Computed values

crystal; case; functional; remark; average absolute nuclear quadrupole coupling constant C_Q of ⁷¹Ga across all sites [MHz]; site-averaged magnitude of the ⁷¹Ga NMR quadrupolar coupling C_Q (16 sites with 4 O in the first coordination shell) [MHz]; site-averaged magnitude of the ⁷¹Ga NMR quadrupolar coupling C_Q (8 sites with 5 O in the first coordination shell) [MHz]
amorphous InGaZnO4 quenched at 270 K/ps; 24 Ga atoms, pristine, quenched model 5; HSE06 on r²SCAN geometries; "such values missed their lab check; a learned potential made the glass"; 19.9; 19.2; 21.4